First-principles data

crystal; symmetry; system; experiment; theory; remark; result
Cu3NbS4; I-42m; on the lattice of Cu3NbSe4; -; PBEsol; -; "elastic tensor component C33 60.60 GPa; elastic tensor component C44 24.86 GPa; Poisson's ratio (Hill) 0.247; polycrystalline P-wave velocity 4.050 km/s; speed of sound (shear waves, polycrystal) 2.346 km/s; elastic-constant Debye temperature TD 280.0 K"
Al1 Co1 Ir1; F4̄3m; moments aligned in the same direction; -; rVV10; -; "D(E) averaged from about 0.4 eV below to about 0.4 eV above EF 0.822 states/eV per atom; spin polarization P close to the Fermi level -59.71 %; maximum spin magnetic moment on a single atom 1.792 μ_B"
Hf1 La2 Pt4 Sc2 Zr1; C222; -; -; r²SCAN; -; "a-axis length 6.476 angstrom; cell length b 10.98 angstrom; c 6.478 angstrom; ρ 10.23 g/cm3; mean nearest-neighbour distance 2.837 angstrom"
C18H8N4O2; C2/m; +2% uniaxial strain along [100], other dimensions held; -; rVV10; doubtful; hole effective mass mh* harmonically averaged over directions 1.865 m0
Cl2 F1 La1; R3m; -; -; r²SCAN+D3(BJ); -; volume per atom 23.8 A^3/atom
Co3 Ga1; I4/mmm; -; -; LDA; -; magnetic moment 0.85 μB per atom
La2 Mg1 O6 Si1; R3̄; (0001) plane strained biaxially by -3.6%, remaining dimensions unchanged; -; SCAN; -; calculated minimum direct band gap 4.350 eV
corundum-type indium sulfide; -; +0.5% [112̄0] uniaxial strain; unstrained In2S3 (β, I41/amd): smallest direct gap 2.03 eV (300 K, optical); HSE06; -; "calculated minimum direct band gap 1.692 eV; strain energy 0.131 meV per atom; uniaxial stress (tension positive) 0.411 GPa"
WFe2Ni; P4/mmm; +0.8% biaxial strain in the (001) plane; -; PET-OMat-S (machine-learned potential); -; volume per atom 11.8 A^3/atom
LaMnSbO6; P312; -2% biaxial strain in the (0001) plane; -; PBEsol; -; volume per atom 12.8 A^3/atom
Cu1 Hg2 In1 S4; Cm; -; -; PET-MAD-S 1.6 (machine-learned potential); -; softest optical mode frequency at q = 0 (negative if unstable) 23.99 1/cm
NbPt2Co; P4/mmm; -; -; r²SCAN; -; elastic-constant Debye temperature TD 394.8 K
chalcopyrite magnesium silicon arsenide; I4̄2d; (100)-plane biaxial strain: -3%; -; r²SCAN; -; volume per atom 22.6 A^3/atom
K2Li4Ac2BiSb3; Cm; -; -; HSE06; -; volume per atom 30.8 A^3/atom
Au2 Ca2 F2 S1 Te1; P4mm; -; -; r²SCAN+rVV10; -; effective mass of electrons 0.27 m0
Ge1 In1 Sb1; R3m; -; -; r²SCAN; -; softest optical mode frequency at q = 0 (negative if unstable) 39.50 1/cm
Al1 Cu2 Zr5; I4/mmm; -; -; PET-OMat-S (machine-learned potential); without LO-TO splitting; highest optical phonon frequency at Γ 247 1/cm
Mn1 O4 Zr1; P2₁/c; -; -; r²SCAN; -; "a-axis length 5.505 angstrom; cell length b 4.674 angstrom; c 5.503 angstrom; ρ 5.306 g/cm3; mean nearest-neighbour distance 1.923 angstrom; angle β between the conventional lattice vectors a and c 111.7 deg"
MgGeZn2O4; I-42m; -; -; MACE-MPA-0 (machine-learned potential); -; volume per atom 13.4 A^3/atom
Cd3 S3 Te2 Zn2; R3m; -; -; r²SCAN; -; calculated electronic band gap 0.29 eV
Pt7 Sn1; Fm3̄m; -; -; PET-OMat-S (machine-learned potential); -; softest optical mode frequency at q = 0 (negative if unstable) 50.55 1/cm
Ag1 Al1 Hf1 Pd1; P4̄3m; -; -; revTPSS; -; D(E) averaged from about 0.4 eV below to about 0.4 eV above EF 0.413 states/eV per atom
Pd3 Si4; C2/m; -; -; r²SCAN; -; "ρ 6.495 g/cm3; mean nearest-neighbour distance 2.439 angstrom; a-axis length 11.96 angstrom; cell length b 3.678 angstrom; c 5.042 angstrom; angle β between the conventional lattice vectors a and c 95.57 deg"
Ag6 Ca1 Si2; P4/mmm; -; -; HSE06; -; calculated electronic band gap 0.00 eV
Y2TiIr3; P4/mmm; -; -; PBEsol; -; softest optical mode frequency at q = 0 (negative if unstable) 60.32 1/cm
Cu1 Na2 S4 Sb1; Pmm2; -; -; HSE06; -; magnetic moment 0.12 μB per atom
A15 Nb₃Au; -; +1.5% [001] uniaxial strain; -; r²SCAN; -; "D(E) averaged from about 0.2 eV below to about 0.2 eV above EF 1.433 states/eV per atom; strain energy 3.215 meV per atom; uniaxial stress (tension positive) 4.193 GPa"
Pd8Mn; I4/mmm; -; -; HSE06; -; formation enthalpy -0.30 eV per atom
Sn3Si3N8; C2; +0.5% uniaxial strain along [001]; -; PET-OMat-S+D3(BJ) (machine-learned potential); -; volume per atom 12.2 A^3/atom
As1 O8 Sc2 V1; I4̄; +2% [001] uniaxial strain; -; MACE-MPA-0 (machine-learned potential); -; "strain energy 1.731 meV per atom; uniaxial stress (tension positive) 2.473 GPa"
Co1 Ge1 Ni3 Si3; R3; -; -; rMS-RPBEl; -; D(E) averaged from about 0.2 eV below to about 0.2 eV above EF 0.332 states/eV per atom
Fe2 Mg4 Nb1 Rh8 Zr1; I4/mmm; -; -; PBEsol; -; maximum spin magnetic moment on a single atom 3.174 μ_B